Calculated properties

Crystal  Case  Functional  Result
one Zr atom on free-standing monolayer InSe with one Se vacancy in the upper face  at its deepest site  r2SCAN+rVV10  height relative to the layer mid-plane (negative below) 0.00 Å; Zr Bader charge 1.25 e; Hirshfeld magnetic moment of Zr 0.00 Bohr magnetons; N↑ − N↓ 0.0 Bohr magnetons; shortest Zr-In distance 2.83 Å; shortest Zr-Se distance 2.86 Å
1H-WSe2 monolayer, free-standing, with two side-by-side Se vacancies in the upper Se plane and one Mg atom  at the first-order saddle point of the penetration path  r2SCAN+rVV10  height relative to the layer mid-plane (negative below) 0.13 Å; Mg Bader charge 1.54 e; Hirshfeld magnetic moment of Mg 0.01 Bohr magnetons; N↑ − N↓ 0.0 Bohr magnetons; shortest Mg-Se distance 2.54 Å; shortest Mg-W distance 2.55 Å